Computed values

HISS run on single F-for-O substitution in a low-density model of amorphous InGaZnO₄ at 5.24 g/cm³, averaged over sites (remark: a learned potential made the glass; not checked against measurements) finished: reaction energy for filling the oxygen vacancy with ½F₂ (charge state 0 → +1, Fermi level at the CBM, negative if favorable) = -4.29 eV, reaction energy for filling the oxygen vacancy with ½F₂ (charge state +2 → +1, Fermi level at the CBM, negative if favorable) = -5.32 eV